Rb2CdI3Cl in Immm was studied in PBEsol (remark: doubtful), where its m_h* (harmonic average over directions) equals 1.291 m₀.
MgHgTe2 in P3m1, #156 was studied in MS-PBEl (remark: doubtful: the gap is so narrow that the bands may be inverted), where its m_h* (harmonic average over directions) equals 0.082 m₀.
Within AM05, BaPb2O3 in Immm, #71 is found to have a m_h* (harmonic average over directions) of 0.366 m₀.
NaCaP in F-43m, #216 was studied in PBEsol (remark: doubtful), where its m_h* (harmonic average over directions) equals 3.340 m₀.
Within PBEsol, Ba5RaAs3I3 in Cm (remark: doubtful) is found to have a m_h* (harmonic average over directions) of 1.172 m₀.
Within LDA, LiTiRuAs in F-43m, #216 is found to have a m_h* (harmonic average over directions) of 0.762 m₀.
Mg2PbSiSb4 in I-4, #82 was studied in r2SCAN, where its m_h* (harmonic average over directions) equals 0.148 m₀.
LaSc2LuO6 in P3m1, #156 was studied in PBEsol, where its m_h* (harmonic average over directions) equals 1.288 m₀.
Within LDA, InGa4P3As2 in R3m, #160 is found to have a m_h* (harmonic average over directions) of 0.130 m₀.
SrPdBi2O6 in R3, #146 was studied in PBEsol (remark: doubtful: two programs disagree under PBEsol), where its m_h* (harmonic average over directions) equals 3.264 m₀.
Within r2SCAN, YAgS2 in P3m1, #156 is found to have a m_h* (harmonic average over directions) of 0.998 m₀.
Sr2CaIn2As4 in C2/m, #12 was studied in r2SCAN+D3(BJ), where its m_h* (harmonic average over directions) equals 0.384 m₀.
Rb2Cd2SnTe4 in C2/m, #12 was studied in mTASK (remark: doubtful), where its m_h* (harmonic average over directions) equals 0.779 m₀.
Within WC, BaMgTe2 in R-3m is found to have a m_h* (harmonic average over directions) of 0.286 m₀.
SnTaNbO6 in Cm, #8 was studied in OFR2, where its m_h* (harmonic average over directions) equals 1.834 m₀.
Within PBEsol, Li4CaN2 in I41/amd is found to have a m_h* (harmonic average over directions) of 3.291 m₀, a VRH shear modulus G of 35.93 GPa, a VRH Young's modulus of 90.34 GPa, a C11 of 147.2 GPa and a C12 of 14.10 GPa.